Calculated properties

DD-PBE0 on HSE06 geometries run on Si2N2O [Cmc21], C on N's site next to C on N's site, charge +1, spin 1/2, about C1 symmetry, nucleus: Si with 1 O at 1.61 Å, 2 N at 1.72 Å and 1 C at 1.87 Å, 1.87 Å from the atom with the most spin (remark: this charge is never the stable one) finished: atomic spin population (Voronoi partitioning) = 0.001 electrons
PBEsol on HSE06 geometries run on low quartz (SiO2), Fe-on-Si substitution, charge 0, spin 2, about C2 symmetry, nucleus: Fe with 4 O at 1.74 to 1.76 Å, part of the defect and with the most spin finished: atomic spin population (Voronoi partitioning) = 3.115 electrons
PBEsol on HSE06 geometries run on diamond cubic Si, Fe interstitial defect next to substitutional Ga, charge 0, spin 3/2, about C3v symmetry, nucleus: Si with 4 Si at 2.35 to 2.36 Å, 4.58 Å from the atom with the most spin, mean of 3 alike finished: atomic spin population (Voronoi partitioning) = 0.006 electrons
DD-PBE0 on HSE06 geometries run on InGaZnO4 [P2/m], Os on Ga's site, Ga and Zn ordered in rows, charge +3, spin 1, about Cs symmetry, nucleus: Os with 5 O at 1.76 to 2.06 Å, part of the defect and with the most spin finished: atomic spin population (Voronoi partitioning) = 1.227 electrons
r2SCAN on HSE06 geometries run on 4H-SiC, F interstitial defect next to a N-on-C substitution, 4H polytype, charge +1, spin 1/2, on the quasi-cubic site of C, about Cs symmetry, nucleus: C with 4 Si at 1.87 to 1.91 Å, 2.55 Å from the atom with the most spin, mean of 2 alike (remark: this charge is never the stable one) finished: atomic spin population (Voronoi partitioning) = 0.075 electrons
HSE06 hybrid DFT run on bixbyite In2O3 [Ia-3, cubic], In vacancy next to a Ti-on-In substitution, charge -1, spin 1/2, on the In site with 6 O at a mean 2.18 Å and the In site with 6 O at a mean 2.19 Å, about C1 symmetry, nucleus: Ti with 6 O at 1.82 to 2.22 Å, part of the defect, 5.28 Å from the atom with the most spin (remark: this charge is never the stable one) finished: atomic spin population (Voronoi partitioning) = 0.000 electrons
HSE06 hybrid DFT run on β-Si3N4 [P6_3/m, hexagonal], N vacancy next to a Ti-on-Si substitution, charge -3, spin 1, on the N site with 3 Si at a mean 1.74 Å, about Cs symmetry, nucleus: Si with 4 N at 1.71 to 1.75 Å, 5.14 Å from the atom with the most spin, mean of 2 alike (remark: the ground state is unsure) finished: atomic spin population (Voronoi partitioning) = 0.003 electrons, s-orbital spin population in the atom's PAW sphere = 0.001 electrons, PAW-sphere p spin population of the atom = 0.001 electrons
DD-PBE0 on HSE06 geometries run on zincblende Si0.5Ge0.5 [F-43m, cubic], Si vacancy next to a B-on-Ge substitution, an ordered alloy, charge 0, spin 1/2, about Cs symmetry, nucleus: Ge with 3 Si at 2.41 to 2.48 Å, 3.69 Å from the atom with the most spin, mean of 2 alike finished: atomic spin population (Voronoi partitioning) = 0.048 electrons
PBEsol on HSE06 geometries run on monoclinic HfO2 [P21/c], interstitial N next to interstitial N, charge +1, spin 1/2, about C1 symmetry, nucleus: Hf with 7 O at 2.04 to 2.52 Å and 2 N at 2.12 to 2.64 Å, 2.12 Å from the atom with the most spin (remark: this charge is never the stable one) finished: atomic spin population (Voronoi partitioning) = 0.016 electrons
DD-PBE0 on HSE06 geometries run on zincblende InP [F-43m, cubic], P self-interstitial, charge 0, spin 1/2, about Cs symmetry, nucleus: P with 1 P at 2.13 Å and 3 In at 2.45 to 2.94 Å, part of the defect and with the most spin finished: atomic spin population (Voronoi partitioning) = 0.532 electrons
DD-PBE0 on HSE06 geometries run on tetragonal rutile SnO2, Al-on-Sn substitution, charge +1, spin 1, about C1 symmetry, nucleus: Sn with 6 O at 2.03 to 2.25 Å, 2.25 Å from the atom with the most spin, mean of 2 alike finished: atomic spin population (Voronoi partitioning) = -0.006 electrons
HSE06 hybrid DFT run on sapphire (Al2O3), Fe-on-Al substitution, charge 0, spin 5/2, about C3 symmetry, nucleus: Fe with 6 O at 1.92 to 2.07 Å, part of the defect and with the most spin finished: atomic spin population (Voronoi partitioning) = 4.276 electrons, s-orbital spin population in the atom's PAW sphere = 0.012 electrons, PAW-sphere p spin population of the atom = 0.025 electrons, d-projected spin magnetization within the atom's PAW sphere = 4.203 electrons
HSE06 hybrid DFT run on argutite (GeO2), Ge vacancy, charge 0, spin 1, about Cs symmetry, nucleus: Ge with 6 O at 1.78 to 2.13 Å, 2.83 Å from the atom with the most spin (remark: a lower, rearranged state exists; the state is in doubt; the ground state is unsure) finished: atomic spin population (Voronoi partitioning) = 0.011 electrons, PAW-sphere p spin population of the atom = 0.004 electrons, d-projected spin magnetization within the atom's PAW sphere = 0.005 electrons
r2SCAN on HSE06 geometries run on α-GaN, N antisite on the Ga site, charge +3, spin 1/2, about Cs symmetry, nucleus: Ga with 4 N at 1.94 to 1.96 Å, 4.73 Å from the atom with the most spin, mean of 2 alike finished: atomic spin population (Voronoi partitioning) = 0.003 electrons
DD-PBE0 on HSE06 geometries run on ordered Hf0.5Zr0.5O2 [Pc, monoclinic], H interstitial defect next to an O vacancy, polar orthorhombic phase, Hf and Zr in alternate (001) planes, charge -2, spin 1/2, on the O site with 1 Hf and 2 Zr at a mean 2.11 Å, about C1 symmetry, nucleus: Hf with 1 H at 2.02 Å and 6 O at 2.03 to 2.19 Å, 3.7 Å from the atom with the most spin finished: atomic spin population (Voronoi partitioning) = 0.015 electrons
PBEsol on HSE06 geometries run on zinc-blende GaAs [F-43m], N on As's site next to a vacancy of As, charge 0, spin 1/2, about C1 symmetry, nucleus: Ga with 3 As at 2.49 to 2.60 Å and 1 Ga at 2.90 Å, 4.12 Å from the atom with the most spin (remark: this charge is never the stable one) finished: atomic spin population (Voronoi partitioning) = 0.034 electrons
r2SCAN on HSE06 geometries run on m-ZrO2, zirconium–oxygen divacancy, charge -3, spin 1/2, on the O site with 3 Zr at a mean 2.09 Å, about C1 symmetry, nucleus: Zr with 6 O at 2.05 to 2.27 Å, 3.43 Å from the atom with the most spin finished: atomic spin population (Voronoi partitioning) = 0.287 electrons
PBEsol on HSE06 geometries run on zinc-blende GaP [F-43m], interstitial Ga, charge 0, spin 1/2, about Cs symmetry, nucleus: Ga with 3 P at 2.38 to 2.62 Å and 4 Ga at 2.67 to 2.76 Å, part of the defect, 2.67 Å from the atom with the most spin (remark: this charge is never the stable one; the state is in doubt) finished: atomic spin population (Voronoi partitioning) = 0.050 electrons